| Crystal | System | Method | Isotropic HFCC of ⁷Li [MHz] | Axial component b of the ⁷Li hyperfine tensor (A∥ = A_iso + 2b) [MHz] | Quadrupole coupling constant χ(⁷Li) [MHz] | Spin-up minus spin-down electron count in the atom's Voronoi cell [electrons] |
|---|---|---|---|---|---|---|
| monoclinic Ga2O3 | pair made of Sn replacing Ga and Li replacing Ga, charge 0, spin 1/2, on the Ga site with 6 O at a mean 2.00 Å and the Ga site with 6 O at a mean 2.00 Å, about C1 symmetry, nucleus: Li with 6 O at 1.97 to 2.16 Å, part of the defect, 2.15 Å from the atom with the most spin | PBEsol on HSE06 geometries | -1.34 | 1.40 | -0.07 | -0.002 |